Q: What does DFT-r2SCAN give for Zr3S [P6322]?
A: The G<sub>Hill</sub> is 39.78 GPa, the isotropic Young's modulus in the Voigt–Reuss–Hill (VRH) scheme is 107.1 GPa, the elastic stiffness constant C<sub>11</sub> is 166.6 GPa, the elastic stiffness constant C<sub>12</sub> is 87.20 GPa, the elastic stiffness constant C<sub>13</sub> is 94.89 GPa and the elastic stiffness constant C<sub>33</sub> is 158.7 GPa.

Q: What does PET-MAD-S 1.6 (machine-learned potential) give for Nb4Pt5Pd [P4/mmm]?
A: The G<sub>Hill</sub> is 97.50 GPa, the isotropic Young's modulus in the Voigt–Reuss–Hill (VRH) scheme is 252.4 GPa, the elastic stiffness constant C<sub>11</sub> is 354.6 GPa, the elastic stiffness constant C<sub>12</sub> is 90.72 GPa, the elastic stiffness constant C<sub>13</sub> is 152.6 GPa and the elastic stiffness constant C<sub>33</sub> is 344.1 GPa.

Task: estimate the Stillinger-Weber (force field) result for Hg<sub>2</sub>Cd<sub>3</sub>SSe<sub>4</sub> [R3m].
Answer: G<sub>Hill</sub> 26.93 GPa, isotropic Young's modulus in the Voigt–Reuss–Hill (VRH) scheme 69.52 GPa, elastic stiffness constant C<sub>11</sub> 95.03 GPa, elastic stiffness constant C<sub>12</sub> 37.65 GPa, elastic stiffness constant C<sub>13</sub> 34.10 GPa and elastic stiffness constant C<sub>33</sub> 96.78 GPa

Task: estimate the PET-OMat-S (machine-learned potential) result for Co2CuAl [P4/mmm] (on the lattice of Ru2CuAl).
Answer: G<sub>Hill</sub> 37.31 GPa, isotropic Young's modulus in the Voigt–Reuss–Hill (VRH) scheme 96.93 GPa, elastic stiffness constant C<sub>11</sub> 171.6 GPa, elastic stiffness constant C<sub>12</sub> -3.50 GPa, elastic stiffness constant C<sub>13</sub> 73.51 GPa and elastic stiffness constant C<sub>33</sub> 93.19 GPa